{"compound": "Fe₂Ni(101̄1)", "space_group": "No. 164", "system": "slab thickness = 5.9 Å", "method": "GGA-PBEsol", "density of states within about 0.2 eV of the Fermi energy [states/eV per atom]": 1.118, "near-EF spin polarization [%]": -68.34, "highest spin moment of any atom [μB]": 2.793}
{"compound": "SnGeSeTe", "space_group": "No. 160", "system": "Sb replacing Te (Sb_Te), substituted fraction x = 1/7", "method": "RPBE", "remark": "doubtful: it includes the strain energy of another functional's geometry", "substitutional energy [eV]": 0.9}
{"compound": "GaAl₂Sb₃(010)", "space_group": "No. 8", "system": "slab thickness = 13.0 Å", "method": "GGA-PBE", "E_vac − E_VBM [eV]": 4.7}
{"compound": "ScAl₃N₄", "space_group": "No. 6", "system": "Si replacing N (Si_N) (site 2 of 4), 6.25% Si substitution", "method": "GGA-PBEsol", "unit cell dimension a [Å]": 5.219, "b [Å]": 3.220, "c [Å]": 5.657, "average bond length at the dopant site (4 nearest neighbors) [Å]": 2.349, "atomic volume change ΔΩ/Ω0 [%]": 4.995}
{"compound": "NaBiF6", "space_group": "Fm-3m", "system": "neutral Bi interstitial, 32-atom cell", "method": "r2SCAN meta-GGA", "remark": "doubtful", "total magnetic moment per cell [μB]": 0.249, "highest spin moment of any atom [μB]": 0.015}
{"compound": "CoPdNi", "system": "slab model of the (112̄0) surface, thickness ~8 Å, Fe replacing the outermost Pd atoms", "method": "PW91", "density of states within about 0.2 eV of the Fermi energy [states/eV per atom]": 1.141, "near-EF spin polarization [%]": -78.11, "highest spin moment of any atom [μB]": 3.307}
{"compound": "Zn₂SeS", "space_group": "No. 115", "method": "DFT-LDA", "maximum phonon frequency at Γ (simulation cell) [cm^-1]": 312.5, "mixing enthalpy with respect to F4̄3m ZnS and F4̄3m ZnSe [meV per atom]": 10.25}
{"compound": "Bi2Sb2SeSTe4", "space_group": "Cm", "method": "GLLB-SC", "reciprocal of the direction-averaged inverse hole effective mass [m₀]": 0.110}